Computed values

Within r2SCAN, the (010) surface of Ge5Si3C2 (Imm2) (5.4 Å film) is found to have a DOS within ~0.2 eV of E_F of 0.241 states/eV per atom.

La2AgAs2S (#12) was studied in r2SCAN, where its hole eff. mass (directional harmonic avg.) equals 0.514 mₑ.

Within HSE06, a neutral H interstitial in Pd3CuO6 (R3) (40-atom cell) is found to have a DOS within ~0.4 eV of E_F of 0.333 states/eV per atom.

In replacing Fe (In_Fe) in L21 FeCo2Ge (1 in 8) was studied in r2SCAN, where its lattice parameter along the a axis equals 5.738 Å, its ⟨d⟩ from the doped site to its 8 NNs equals 2.568 Å and its ΔV/V (per-atom volumes) equals 1.826 %.

Within MACE-MPA-0 (machine-learned potential), Na3LiH12Si8O24 (P1) is found to have a modulus of rigidity (Hill average) of 28.25 GPa, an E_VRH of 69.52 GPa, a Γ-point frequency of the computational cell's topmost phonon branch of 3576 cm-1, a mixing enthalpy with respect to Fdd2 NaH3Si2O6 and Fdd2 LiH3Si2O6 of 0.095 meV/atom, a Poisson's ratio (Voigt–Reuss–Hill average) of 0.231 and a longitudinal acoustic velocity (polycrystalline average) of 6.106 km/s.

A neutral Cl-site vacancy (V_Cl) in Pd2OCl2 (#141) (30-atom cell) was studied in PBE0, where its calculated widest band gap in the vicinity of the Fermi level equals 1.929 eV, its calculated energy gap between occupied and unoccupied states equals 1.929 eV, its total magnetic moment per cell equals 1 Bohr magnetons and its largest local spin magnetic moment μ_spin equals 0.272 Bohr magnetons.

The (10-11) surface of Ti7Cr6 (R-3m) (8.2 Å film) was studied in LDA (remark: doubtful: it includes the strain energy of another functional's geometry), where its surface energy per unit area equals 2.79 J/m2.

Within r2SCAN, Ga substituting for Si (9-fold site) in PdNi2Si4 (R-3m) (1 in 16) is found to have a substitution energy E_sub of -0.08 eV.